Computed values

Formula & Case & Functional & Remark & Energy relative to AbC AbA stacking [meV per unit cell] & van der Waals gap (distance between facing atomic planes) [Å] & Electrostatic potential jump from the vacuum below to the vacuum above [mV] \\
\hline
parallel bilayer of H-WTe2 on SnS2 with its upper layer shifted 1/6 of the cell's long diagonal from AbC CaC stacking & sites lettered from the bottom, anions in capitals, strained to a common lattice, AbC AbA is at 1/3 & r2SCAN+rVV10 & not checked against measurements; rough, as the gap is nearly or fully closed & 44.76 & 3.712 & 170.1 \\